Simulation summary

Compound; Space group; Method; Result
Zn2CaN2; No. 164; DFT-r2SCAN; "electron mass m* in the basal (ab) plane 0.17 m0; effective mass of electrons along the crystallographic c axis 0.17 m0"
PdMgCuO4; No. 74; r2SCAN+U; TCW 12 K
C5H8AgBrN2; No. 15; r2SCAN+rVV10; "number of 1s electrons per hydrogen atom in filled states 0.7; hydrogen 1s band centre (filled states only, valence band top at zero) -6.05 eV; number of 4p electrons per bromine atom in filled states 5.6; bromine 4p band centre (filled states only, valence band top at zero) -1.90 eV"
CrPaO4; Pbcn; r2SCAN+U; "minimum chromium–oxygen bond distance d_min 1.97 angstrom; minimum protactinium–oxygen bond distance d_min 2.13 angstrom"